{"formula": "C16H10Br2F4N6O2", "sg": "P-1, No. 2", "xc": "r2SCAN+rVV10", "slope of E_g versus pressure [meV/GPa]": -71.2, "theoretical dE_g/d ln V [eV]": 0.93, "theoretical dE_g^dir/d ln V [eV]": 0.76, "B [GPa]": 13.0}
{"formula": "FeTe2O5", "sg": "Pna21, No. 33", "xc": "r2SCAN+U", "slope of E_g versus pressure [meV/GPa]": -45.7, "theoretical dE_g/d ln V [eV]": 2.93, "theoretical dE_g^dir/d ln V [eV]": 2.93, "volume dependence of the magnetic moment, ∂ln m/∂ln V": 0.01, "B [GPa]": 64.2}
{"formula": "AgAuP3", "sg": "C2/m", "xc": "r2SCAN", "slope of E_g versus pressure [meV/GPa]": -50.9, "theoretical dE_g/d ln V [eV]": 3.80, "theoretical dE_g^dir/d ln V [eV]": 3.44, "B [GPa]": 74.6}
{"formula": "C14H9CuNO5", "sg": "P21, No. 4", "xc": "r2SCAN+rVV10", "slope of E_g versus pressure [meV/GPa]": 17.6, "theoretical dE_g/d ln V [eV]": -0.32, "B [GPa]": 18.3}